Q: What does DFT (PBE) give for Fe2Ta4B (Fd-3m, no. 227)?
A: The formation energy is -0.26 eV per atom.